Formula	Space group	Functional	Absorption of a small sphere in water (400 to 700 nm) [μm²/μm³]	Absorption of a small sphere in water (700 to 1350 nm) [μm²/μm³]
Mg2TiIr5Si2	P4/mbm	DFT-r2SCAN	13	3.6
Ga3ZnCa3Ge2	P-62m, no. 189	DFT-r2SCAN	13	3.4
Al3WZr2	R-3m, no. 166	DFT-r2SCAN	14	5.4
NiScSb	P63/mmc, no. 194	DFT-r2SCAN	16	7.0
Sc4AsTe2Se	P2/m, no. 10	DFT-r2SCAN	15	13
SnGaIn2Ca	Cmcm, no. 63	DFT-r2SCAN	8.7	1.8
Ga3PtSc4	Pmm2, no. 25	DFT-r2SCAN	20	5.3
SrY4Au5	P4/mmm	DFT-r2SCAN	31	6.5
Ga2AgCuCa	I-4m2, no. 119	DFT-r2SCAN	31	4.4
Sc3TlN2	P63/mmc, no. 194	DFT-r2SCAN	25	6.7
O-phase AlNbTi2	-	DFT-r2SCAN	12	4.9
Mn2NpSi2	I4/mmm, no. 139	DFT-r2SCAN	15	4.6
ScMgAl2	P4/mmm	DFT-r2SCAN	13	5.3
TiZr3N	Pm-3m, no. 221	DFT-r2SCAN	16	5.3
GaZrCu2	Fm-3m, no. 225	DFT-r2SCAN	13	7.9
VNi12Ge3	P4/mmm	DFT-r2SCAN	13	2.3